Calculated properties

## amorphous Si:H at 10 at.% H concentration (cell composition H₁₂Si₁₀₈), reaction Si-H + HBr → Si-Br + H2 of one molecule with one Si-H bond, cleaving one typical 1.5 Å bond, attacked Si center with r_Si–H = 1.50 Å and r_Si–Si = 2.33/2.35/2.48 Å, leaving H coordinated by 1 Si
transition-state theory on r²SCAN+rVV10 results
remark: not checked against measurements; a learned potential made the glass; some cells of the glass have a lower form; may be several orders of magnitude too high; no tunnelling or back reaction
log10 of the rate per bond in s⁻¹ (in equilibrium with the gas at 1 bar, 25 °C): -15.4

## a-In₂O₃, reaction In-O + NH3 → In-NH2 + H-O of one molecule with one In-O bond, one scissile bond of 2.21 Å picked for a low-energy TS, attacked In centre bearing 5 O, departing O bearing 4 In at 86°, 94° and 146° to the scissile bond
transition-state theory on r²SCAN+rVV10 results
remark: not checked against measurements; a learned potential made the glass; other bonds change too; the search is unsure in glasses with a metal; counted from a lower form of the glass; no tunnelling or back reaction
log10 of the rate per bond in s⁻¹ (in equilibrium with the gas at 1 bar, 400 °C): -1.6
log10 of the rate per bond in s⁻¹ (in equilibrium with the gas at 1 bar, 900 °C): 1.1

## amorphous ZrO2, reaction Zr-O + H2S → Zr-SH + H-O of one molecule with one Zr-O bond, at one 2.23 Å bond picked for a low transition state, with the attacked Zr bonded to 6 O, and the leaving O to 4 Zr at angles of 96°, 100° and 121° to the bond
transition-state theory on r²SCAN+rVV10 results
remark: not checked against measurements; a learned potential made the glass; other bonds change too; may be several orders of magnitude too high; the search is unsure in glasses with a metal; the attacked bond doesn't fully break; no tunnelling or back reaction
log10 of the rate per bond in s⁻¹ (in equilibrium with the gas at 1 bar, 25 °C): -13.2

## a-CaMgSi₂O₆, reaction Si-O + NH3 → Si-NH2 + H-O of one molecule with one Si-O bond, single site chosen for a low-energy product: bond length 1.65 Å, Si under attack bound to 4 O, departing O bound to 1 Si and 2 Mg with angles of 113° and 125° to that bond
transition-state theory on r²SCAN+rVV10 results
remark: not checked against measurements; a learned potential made the glass; other bonds change too; the search is unsure in glasses with a metal; no tunnelling or back reaction
log10 of the rate per bond in s⁻¹ (in equilibrium with the gas at 1 bar, 400 °C): -11.9
log10 of the rate per bond in s⁻¹ (in equilibrium with the gas at 1 bar, 900 °C): -4.8

## a-ZrSiO₄, reaction Zr-O + NH3 → Zr-NH2 + H-O of one molecule with one Zr-O bond, for a single typical 2.19 Å bond, target Zr 7-fold coordinated by O, leaving O attached to 1 Si and 2 Zr at 102° and 105° to the bond
transition-state theory on r²SCAN+rVV10 results
remark: not checked against measurements; a learned potential made the glass; other bonds change too; the search is unsure in glasses with a metal; leaves out any barrier to the bond's final parting; includes a lasting rearrangement of the glass; no tunnelling or back reaction
log10 of the rate per bond in s⁻¹ (in equilibrium with the gas at 1 bar, 400 °C): -9.3
log10 of the rate per bond in s⁻¹ (in equilibrium with the gas at 1 bar, 900 °C): -3.3

## a-Al₂SiO₅, reaction Al-O + HCl → Al-Cl + H-O of one molecule with one Al-O bond, for a single typical 1.81 Å bond, target Al 4-fold coordinated by O, leaving O attached to 1 Si and 2 Al at 112° and 122° to the bond
transition-state theory on r²SCAN+rVV10 results
remark: not checked against measurements; a learned potential made the glass; other bonds change too; the search is unsure in glasses with a metal; no tunnelling or back reaction
log10 of the rate per bond in s⁻¹ (in equilibrium with the gas at 1 bar, 400 °C): -9.4
log10 of the rate per bond in s⁻¹ (in equilibrium with the gas at 1 bar, 900 °C): -3.1

## amorphous InGaZnO4, reaction Ga-O + H2O → Ga-OH + H-O of one molecule with one Ga-O bond, at one 1.91 Å bond picked for a low transition state, with the attacked Ga bonded to 5 O, and the leaving O to 2 Ga and 1 In at angles of 104° and 105° to the bond
transition-state theory on r²SCAN+rVV10 results
remark: not checked against measurements; a learned potential made the glass; other bonds change too; the search is unsure in glasses with a metal; a higher saddle may lie on the way; no tunnelling or back reaction
log10 of the rate per bond in s⁻¹ (in equilibrium with the gas at 1 bar, 400 °C): 6.2
log10 of the rate per bond in s⁻¹ (in equilibrium with the gas at 1 bar, 900 °C): 6.0